Simulation summary

formula; symmetry; theory; ΔE_mix vs. Fd-3m Mg2SiO4 and Fd-3m Mg2GeO4 [meV atom⁻¹]
cubic Mg4SiGeO8; F-43m; RPA@r²SCAN; 2.603